Computed values

| crystal | space group | method | result |
|---|---|---|---|
| Ag6 Ga1 Zn6 | P6/mmm | DFT-r2SCAN | cell volume per atom 16 Å³ per atom |
| Eu1 O6 Sr2 Te1 | P2₁/c | DFT-r2SCAN | worst-axis ρ0λ 520 ×10⁻¹⁶ Ω m²; spin polarization of the current 95 % |
| B3 Cl6 H6 N3 | Pnma | r2SCAN+rVV10 | electron effective mass along b 0.75 m₀; conduction-band effective mass along a 0.99 m₀; electron effective mass along the c axis 1.3 m₀ |
| Bi3 K3 S8 Sn1 | R-3m | r2SCAN+rVV10 shifted to the HSE06 gap | long-wavelength refractive index 2.60; electronic part of the relative permittivity (εel) 6.74; real part of the complex refractive index at 589 nm 2.83; optical birefringence (λ → ∞) 0.269; Δn at 589 nm 0.380; energy at which direct absorption first reaches 1 per micrometre 2.57 eV |
| Ru3 Si1 V1 | Cmcm | DFT-r2SCAN | EFG tensor eigenvalue Vzz for V -1.00 ×10²¹ V/m²; EFG asymmetry parameter η at the V site 0.18; V NQCC (absolute value) 1.26 MHz; highest-frequency V NQR line 0.270 MHz; EFG tensor eigenvalue Vzz for Si -0.11 ×10²¹ V/m²; EFG asymmetry parameter η at the Si site 0.10 |
| Bi1 Br6 In1 | C2 | r2SCAN+rVV10 | E_hull 4 meV atom⁻¹; atomization energy per atom 2.67 eV atom⁻¹; ρ 5.03 g/cc; formation energy with SOC -0.858 eV atom⁻¹ |
| K3 Po3 Se1 Ta1 | R3m | r2SCAN+rVV10 | 3p-projected electron count per K site in the occupied bands 6.0; centre of gravity of the occupied K 3p states with respect to the top of the valence band -14.23 eV; 5d-projected electron count per Ta site in the occupied bands 3.7; centre of gravity of the occupied Ta 5d states with respect to the top of the valence band -2.29 eV; 6p-projected electron count per Po site in the occupied bands 4.7; centre of gravity of the occupied Po 6p states with respect to the top of the valence band -1.65 eV |
| Bi3 Cl3 Eu1 O4 | I4mm | r2SCAN+rVV10 | 5d-projected electron count per Eu site in the occupied bands 1.0; EF-referenced center of mass of the occupied Eu 5d partial DOS -5.22 eV; 4f-projected electron count per Eu site in the occupied bands 6.6; EF-referenced center of mass of the occupied Eu 4f partial DOS -0.48 eV; 6s-projected electron count per Bi site in the occupied bands 1.8; EF-referenced center of mass of the occupied Bi 6s partial DOS -11.47 eV |
| C2 P1 Sb1 Zr4 | P-6m2 | DFT-r2SCAN | CIE L* 76; color coordinate a* 2; CIELAB b* 9; colour coordinate C* (CIELAB) 10 |
| Ga1 In1 Mg1 Y1 | Pmmm | DFT-r2SCAN | shear modulus of elasticity 48.4 GPa; Young's modulus (Y) 115 GPa; Poisson ratio 0.19; ρ 5.59 g/cc; modulus of hydrostatic compression 61.7 GPa; A^U 0.11 |
| Cu1 Ho1 Si1 | P6₃/mmc | DFT-r2SCAN | spectral position of the reflectivity minimum 390 nm; minimum reflectance of the dip 31 % |
| Al2 Sr1 Te4 | I422 | r2SCAN+rVV10 shifted to the HSE06 gap | RI at 589 nm (polarization ⊥ c) 2.73; index of refraction for c-polarized light (589 nm) 2.99 |